Calculated properties

We ran r2SCAN+rVV10 on Cs6K3AlSb4 (No. 194) and found that its conduction-band density-of-states effective mass is 0.48 m_0, its CB effective density of states at 300 K is 8.2e+18 cm⁻³, its ΔE to next CB is 0.01 eV, its effective mass (holes) is 1.6 m_0, its hole density-of-states effective mass is 1.3 m_0 and its VB effective density of states at 300 K is 3.9e+19 cm⁻³.
We ran hybrid DFT (HSE06) on CoIrPt (No. 107) and found that its computed E_gap is 0.0 eV.
When BaCa2V2O8 (No. 148) is calculated with DFT (r2SCAN), the mean Bader charge on barium atoms is 1.63 e, the mean Bader charge on calcium atoms is 1.64 e, the mean Bader charge on vanadium atoms is 2.23 e and the mean Bader charge on oxygen atoms is -1.17 e.
We ran DFT (r2SCAN) on Sc2MoInC (No. 123) and found that its Bader volume averaged over Sc sites is 11.0 Å^3, its Bader volume averaged over Mo sites is 20.5 Å^3, its Bader volume averaged over In sites is 29.5 Å^3 and its Bader volume averaged over C sites is 13.9 Å^3.
When NiMn2O4 (No. 1) is calculated with r2SCAN+U, the Ni 3d orbital occupancy per atom is 8.2, the occupied Ni 3d band centre relative to the VBM is -3.62 eV, the Mn 3d orbital occupancy per atom is 4.9, the occupied Mn 3d band centre relative to the VBM is -4.16 eV, the O 2p orbital occupancy per atom is 5.1 and the occupied O 2p band centre relative to the VBM is -4.42 eV.
When BaSr12Ag6 (Im-3) is calculated with DFT (r2SCAN), the magnetic moment per atom is 0.0 μB per atom.
When KBaUS4 (No. 107) is calculated with r2SCAN+rVV10, the conduction-band effective mass is 4.60 m_0.
When NiGa (No. 12) is calculated with DFT (r2SCAN), the reflectivity (450 nm) is 42 %, the reflectivity (550 nm) is 47 %, the reflectivity (633 nm) is 55 % and the reflectivity (650 nm) is 56 %.
When CaZn2Al2 (No. 129) is calculated with DFT (r2SCAN), the mean Bader charge on calcium atoms is 1.37 e, the mean Bader charge on zinc atoms is -1.34 e and the mean Bader charge on aluminum atoms is 0.65 e.
When Ba2CrTaO6 (Fm-3m) is calculated with hybrid DFT (HSE06), the computed E_gap is 4.0 eV.
When Ba6O3NF2 (C2/m) is calculated with DFT (r2SCAN) (remark: metallic, and in good metals electrons carry most of the heat), the ratio of bulk to shear moduli (K/G) is 2.02, the longitudinal elastic wave velocity (vl) is 4.21 km s⁻¹, the transverse sound velocity is 2.30 km s⁻¹, the average sound speed v_avg is 2.56 km s⁻¹, the Debye temperature TD is 273 K and the minimum lattice thermal conductivity κ_min is 0.63 W/m-K.
We ran DFT (r2SCAN) on Sm3CoGaS7 (No. 173) and found that its conduction-band effective mass is 8.90 m_0.
When Pd2PtGe4 (No. 12) is calculated with DFT (r2SCAN), the bulk elastic modulus is 125 GPa.
When Nb2Ga3Al4 (No. 12) is calculated with DFT (r2SCAN), the ε2^inter(3 eV) is 27 and the ε2^inter(5 eV) is 17.
When RbRhSeS (No. 160) is calculated with r2SCAN + SOC, the spin splitting ΔEVB is 29 meV and the conduction-band spin splitting is 20 meV.
We ran DFT (r2SCAN) on Mg4ZnSn (R-3m) and found that its ε2^inter(3 eV) is 20 and its ε2^inter(5 eV) is 3.1.
We ran DFT (r2SCAN) on Sc8As3SeS4 (No. 166) and found that its bulk elastic modulus is 96 GPa.
We ran DFT (r2SCAN) on Sr2MgAg3Ga4 (P-4m2) and found that its absolute value of the nuclear quadrupole coupling constant of magnesium is 2.37 MHz and its maximum magnesium nuclear quadrupole resonance (NQR) frequency is 0.712 MHz.
We ran DFT (r2SCAN) on V4W5Mo (No. 123) and found that its worst-axis resistivity scaling figure of merit ρ0 × λ is 9.96 ×10⁻¹⁶ Ω m².
When Ba2Mn2F11 (No. 145) is calculated with r2SCAN+U, the shortest Mn–F bond length is 1.77 Å and the shortest Ba–F bond length is 2.53 Å.
When RbSrPuCl6 (No. 163) is calculated with r2SCAN+U, the E_f is -2.5 eV/atom.
When La2In5Ge (No. 55) is calculated with DFT (r2SCAN), the E_f is -0.6 eV/atom.
When BaPtO3 (No. 185) is calculated with DFT (r2SCAN), the band gap pressure coefficient is 6.1 meV/GPa, the computed volumetric deformation potential of the energy gap is -0.46 eV, the computed V(∂Eg^dir/∂V) is -1.21 eV and the incompressibility K is 75.0 GPa.
We ran r2SCAN+U on NiGa(BO3)2 (No. 2) and found that its V/N is 8 Å3/atom.